DFT results

When the PtPd2Ni4(11-20) surface (space group R3m, #160) (6.6 Å film) is calculated with r²SCAN+rVV10, the density of states N(E) averaged over approximately E_F ± 0.2 eV is 0.810 states/eV per atom, the spin polarization around the Fermi energy is -58.30 % and the maximum local spin moment is 1.181 μB.